Calculations on tetragonal AlBAs2 (space group P-4m2) (-0.75% equibiaxial strain in (001)) with MGGAC yield a theoretical E_g^dir of 1.341 eV.
Calculations on tetragonal Sr3BaS4 (space group P4/mmm) with ωB97X yield a theoretical E_g^dir of 7.937 eV.
Calculations on Ga7PSb6 (space group I-4m2) with HSEsol yield a theoretical E_g^dir of 0.717 eV.
With DFT (r2SCAN), we obtain for tetragonal LaBi2O4Br (space group P4/mmm) a theoretical E_g^dir of 2.214 eV.
Calculations on monoclinic Sr2YAgS4 (space group P2/m) (constrained to the Sr2YAgSe4 lattice) with DD-RSH-CAM yield a theoretical E_g^dir of 3.286 eV.
Calculations on monoclinic KNaAg2C4N4 (space group P2/m) (6 GPa) with mTASK yield a theoretical E_g^dir of 3.281 eV.
Calculations on Ca3V2O8 (space group C2/m) with hybrid DFT (HSE06) yield a theoretical E_g^dir of 5.254 eV. When Ca3V2O8 (R3c) is measured, the optical gap is 3.5 eV (fundamental absorption boundary, optical absorption).
With hybrid DFT (HSE06), we obtain for cubic Ba2AlNbO6 (space group Fm-3m) (+2.4% [111] uniaxial strain) a theoretical E_g^dir of 4.394 eV.